tetragonal ZnSn2O3 in P4/nmm by rev-vdW-DF2 → V/N 17.3 Å³/atom
3C-SiC in F-43m, -1% uniaxial strain along [001] by GW (G0W0 from LDA) → calculated smallest direct gap 5.704 eV [experiment: unstrained SiC (3C, F-43m): smallest direct gap = 6.0 eV (298 K)]
cubic VC in Fm-3m, in the TaC lattice by PBE → bulk modulus K 101 GPa
tetragonal CuGaSi in P4/nmm, -4.5% (001) biaxial strain, out-of-plane dimension fixed by PBE → calculated electronic band gap 0.00 eV
monoclinic Ni3In2Bi2 in C2/m, (010) plane strained biaxially by -1.2% by PBEsol → lattice parameter a 12.40 Å, b 4.181 Å, cell parameter along the c axis 5.314 Å, ρ 10.43 g cm⁻³, mean distance to the closest neighbouring atom 2.603 Å, distance from nickel to the closest atom in its first coordination shell 2.569 Å
Föppl-structure LiO, (0001) plane strained biaxially by -0.75% by r2SCAN → strain energy 0.854 meV atom⁻¹, avg. in-plane stress (+ = tension) -1.853 GPa
trigonal In3GaN4 in P3m1, (0001) plane strained biaxially by -1% by GFN1-xTB (tight binding) → V/N 15.9 Å³/atom
hexagonal FeBC in P-6m2 by PBE → density of states within about 0.2 eV of the Fermi energy 0.302 states/eV per atom, Fermi velocity averaged over the Fermi surface 4.033 10⁵ m/s, spin polarization around the Fermi energy -62.51 %, maximum local spin moment 2.610 Bohr magnetons
gamma-InSe, (0001) plane strained biaxially by +0.5% by PBE+D3(BJ) → calculated smallest direct gap 0.199 eV [experiment: unstrained InSe (rhombohedral, R3m): smallest direct gap = 1.35 eV]
monoclinic AuSO3 in P2_1/m by MACE-MPA-0+D3(BJ) (machine-learned potential) → lowest optical-branch frequency at the BZ center (negative for an imaginary mode) -390.0 1/cm
trigonal NbTiAl10 in P312 by PBEsol → ρ 3.543 g cm⁻³, mean distance to the closest neighbouring atom 2.794 Å, lattice parameter a 4.963 Å, cell parameter along the c axis 9.021 Å, mean bond length between the Ti site and its 12 nearest neighbours 2.829 Å
Ge3Si5 in Cm, +3% uniaxial strain along [100], other dimensions held by PBE → conduction-band effective mass 0.25 mₑ
orthorhombic InCuO in Cmme by PBEsol (remark: doubtful) → E_form -0.47 eV/atom
rhombohedral La2FeGaO6 in R-3, in the La2FeAlO6 lattice by r2SCAN → net magnetic moment μ 0.50 μ_B/atom
Hf3Zr3Al6C10 in P3m1 by PBE → V/N 12.1 Å³/atom
MgCd2SeTe2 in P3m1 by PET-OMat-S (machine-learned potential) → bulk modulus K 37 GPa
monoclinic Ta2O5 in C2/m, C2 before optimization by LDA → E_form -3.14 eV/atom [experiment: Ta2O5 (phase not stated): formation enthalpy = -2100 kJ/mol (298 K)]
rhombohedral LaYFe2O6 in R32 by PBE → net magnetic moment μ 0.62 μ_B/atom
tetragonal Ba2ZrNbO6 in P4/mmm by SevenNet-0 (machine-learned potential) → VRH shear modulus G 73.15 GPa, Hill-averaged Young's modulus 188.7 GPa, C11 243.6 GPa, C12 117.7 GPa, C13 87.34 GPa, C33 272.8 GPa
orthorhombic HfTiSi2O8 in Immm by LAK → calculated smallest direct gap 1.924 eV
L12 Pt3In, (111) plane strained biaxially by -0.8% by r2SCAN (remark: doubtful: it includes the strain energy of another functional's geometry) → strain energy 6.433 meV atom⁻¹
trigonal TiS2 in P-3m1, in the SnS2 lattice by PBE+D3(BJ) → lowest optical-branch frequency at the BZ center (negative for an imaginary mode) -71.86 1/cm
trigonal W4MoCAs4 in P3m1, (11-20) plane strained biaxially by -2.25% by r2SCAN → lattice parameter a 3.193 Å, cell parameter along the c axis 16.15 Å, ρ 13.03 g cm⁻³, mean distance to the closest neighbouring atom 2.422 Å, distance from arsenic to the closest atom in its first coordination shell 2.490 Å, maximum first-shell As–neighbour separation r_max 2.535 Å
orthorhombic Cs2PbZnBr6 in Pmm2 by PET-OMat-S (machine-learned potential) → V/N 39.0 Å³/atom
monoclinic CoNiSi2 in P2_1, ε_[100] = -2%, uniaxial by PET-OMAD-S (machine-learned potential) → V/N 10.7 Å³/atom
tetragonal BaAlS2F in P4/mmm by LDA → E_form -2.38 eV/atom
trigonal SnSi4C5 in P3m1, ε_[11-20] = +3%, uniaxial by PET-OMAD-S+D3(BJ) (machine-learned potential) → V/N 11.4 Å³/atom
orthorhombic NbOSe in Cmmm by SevenNet-0 (machine-learned potential) → VRH shear modulus G 45.67 GPa, Hill-averaged Young's modulus 122.4 GPa
Sr4RuIrO8 in C2/m by SevenNet-0 (machine-learned potential) → V/N 14.2 Å³/atom
PbHf4C3Ge2 in R3m, at 6 GPa by rev-vdW-DF2 → density of states within about 0.2 eV of the Fermi energy 0.430 states/eV per atom
trigonal Zn4S3Se in P3m1, (0001) plane strained biaxially by +1.5% by AM05 → calculated electronic band gap 1.74 eV
vacancy-ordered double perovskite Cs2HfCl6 by PBEsol (remark: doubtful) → conduction-band effective mass 1.82 mₑ